First-principles data

1. gas-phase dissociation InH2(tBu)⁺ → InH2 + tBu⁺: ωB97M-V//ωB97X-D3(BJ) (remark: not checked against measurements) dissociation energy D_0 1.29 eV
2. Ni2Si [Pnma], jump of one host Ni atom into a neighboring Ni vacancy, 2.54 Å jump with fractional vector -0.29, -0.5, 0.15, from the 4c Ni site whose nearest neighbor is Si at 2.32 Å to the 4c Ni site whose nearest neighbor is Si at 2.29 Å: RPBE + a wind-force scattering model (remark: the same calculation in r2SCAN missed its lab check; its sign is often wrong in transition metals) wind effective valence times resistivity, K, with the current parallel to the atomic jump (negative sign for a wind force along the electron flow) -138 micro-ohm cm
3. Gd-doped polar orthorhombic HfO2 (Pca2₁) with Gd on 12.5% of cation sites and charge-compensating vacancies on 3.12% of O sites, single-domain (001) epitaxial film at 0% in-plane biaxial strain, single Hf28Gd4O62 SQS, 1 ∥ long axis, 3 ∥ polarization defined relative to the fluorite phase: DFT (PBEsol) (remark: not checked against measurements) 33 component of the piezoelectric stress tensor e -0.78 C/m², 31 component of the piezoelectric stress tensor e -0.23 C/m², 32 component of the piezoelectric stress tensor e -1.02 C/m², 15 component of the piezoelectric stress tensor e 0.20 C/m², 24 component of the piezoelectric stress tensor e 0.67 C/m²
4. hydroxylated α-Al2O3(0001), with 15.3 bridging OH per nm², band of the O-H stretch of OH bonded to two Al (the higher in wavenumber of 2 such; 3 modes per cell) at the reacting site after the step O-H* + O-HfCl3* → (O)2HfCl2* + HCl (earlier: HfCl4 binds at O-H and loses Cl as HCl), 1.4 nm² cell: rev-vdW-DF2 (remark: such values missed their lab check in r2SCAN+rVV10; the product may have lower forms) intensity-weighted mean harmonic frequency 3711 1/cm